compound, space group, case, functional, result
CaPtAl intermetallic, P4/nmm, "(1 0 0) slab, 4.2 Å film", PBEsol, work function 2.76 eV
Ni2Pd2CuAg, P-1, -, LDA, density of states within about 0.4 eV of the Fermi level 1.382 states/eV per atom; spin polarisation near the Fermi level -42.86 %; largest spin moment on one atom 0.536 μB
zirconium titanium gallium carbide (Zr5TiGa2C2), Amm2, -, r2SCAN, mean distance from Zr to its 2 nearest neighbours 2.301 Å
rubidium ruthenium iodide (Rb2RuI6), Fm-3m, "(1 1 1) slab, 6.4 Å film", PBEsol+SOC, "largest spin moment on one atom 1.251 μB; largest orbital moment on one atom, in size 0.320 μB"